Formula	Space group	System	Method	Remark	Result
TiTa2Mn3	P4/mmm	-	PBEsol	-	DOS near E_F (about ±0.4 eV) 0.673 states/eV per atom; spin polarization P close to the Fermi level -9.77 %; maximum local spin moment 0.179 Bohr magnetons
4H-SnS₂	-	Te_S center (site 2 of 2), site fraction 1/16	rVV10	-	substitution energy E_sub 0.95 eV
CoOsF₆	#148	(112̄0) facet, t_film = 7.8 Å	r²SCAN	-	net magnetic moment μ 0.79 μB per atom
HfZrTi₂N₄	#99	Pb_Ti center (site 2 of 2), site fraction 1/8	HSE06	doubtful: it includes the strain energy of another functional's geometry	substitution energy E_sub 7.84 eV
MgLa₂Cu₄Si₃	#115	In_Mg center, site fraction 1/4	r2SCAN+SOC	doubtful: it includes the strain energy of another functional's geometry	substitution energy E_sub -0.37 eV
CrTi₂NbN₄	#10	Hf_Nb center, site fraction 1/4	PET-OMat-S (machine-learned potential)	-	substitution energy E_sub -1.79 eV
SnSSe	-	neutral S-on-Se antisite in a sheet, 24-atom cell	HSE06	-	theoretical maximum bandgap in the neighbourhood of the Fermi energy 1.962 eV; theoretical occupied-unoccupied gap 1.962 eV
Pt₅S₄Se₃Te₃	#156	neutral V_Te center (site 2 of 3), 45 atoms per supercell, pure elements as reference	r2SCAN+D3(BJ)-ATM	-	E_form 1.72 eV